{"formula": "Si(100)-2×1 saturated with one NH₂ and one H per dimer (NH₂ groups aligned on one side of the row)", "case": "band of the antisymmetric deformation of CH3 bonded to C (mixed with the antisymmetric deformation of CH3 bonded to N; scissor of CH2 bonded to C and N; 7 modes per cell) at the reacting site after the step N-H* + Hf(NEtMe)4 → N-Hf(NEtMe)3* + HNEtMe, 1.2 nm² supercell", "xc": "rev-vdW-DF2", "remark": "not checked against measurements; the product may have lower forms", "IR intensity per cell with the field normal to the surface [km/mol]": 7.0}
{"formula": "(101) surface of α-cristobalite SiO₂ with 4.9 Q³ silanols/nm²", "case": "band of the bend of SH bonded to Hf (mixed with the torsion of OH bonded to Si; one mode per cell) at the reacting site after the step O-HfBr3* + H2S → O-HfBr2(SH)* + HBr (earlier: HfBr4 binds at O-H and loses Br as HBr), 1.6 nm² supercell", "xc": "rev-vdW-DF2", "remark": "not checked against measurements; the product may have lower forms", "IR intensity per cell with the field normal to the surface [km/mol]": 0.3}